First-principles data

Crystal  Symmetry  Method  Bulk modulus [GPa]
Ge₅Si₉  R3m, No. 160  DFT-PBE  78